Compound; Symmetry; Functional; Result
BaLaNpO6; P-31c, #163; r²SCAN; bandgap (r2SCAN, SOC not included) 1.46 eV
Mn3O5F; C2/m, #12; r2SCAN+U; "avg. Bader vol. (Mn) 7.0 Å³; avg. Bader vol. (O) 11.3 Å³; avg. Bader vol. (F) 10.6 Å³"
NiTiO3; P1; r2SCAN+U; "hydrostatic pressure coefficient of the energy gap -20.6 meV/GPa; calculated hydrostatic deformation potential of the gap (dE_g/dlnV) 4.07 eV; calculated dE_g^dir/d ln V 4.18 eV; logarithmic volume derivative of the magnetic moment 0.07; bulk modulus B 198 GPa"
Rh4PtGa; Cmmm, #65; r²SCAN; "imaginary part of the dielectric constant due to interband transitions at 3 eV 15; imaginary part of the dielectric constant due to interband transitions at 5 eV 6.1"
Pt6CuGa; Fm-3m, #225; r²SCAN; "CIELAB lightness L* 84; color coordinate a* -4; b* (CIELAB color) 2; chroma C* 5"
TaNi3Pd2; Cmmm, #65; r²SCAN; "bare intraband plasma frequency ħω_p 3.75 eV; lowest bare plasma energy over all polarisations 3.19 eV; localised surface plasmon Q factor (−ε1/ε2) for 633 nm light 0.14; solar absorptivity of the opaque material 37 %; visible light transmission (VLT) through a 10 nm film 14 %; bandwidth of hyperbolic dispersion 0.00 eV"
Pd2Cu2Zn7; Imm2, #44; r²SCAN; ρ × λ (worst axis) 11.7 ×10⁻¹⁶ Ω m²
Pt3Au2; R-3m, #166; r²SCAN; Fermi-level density of states 1.03 per eV per atom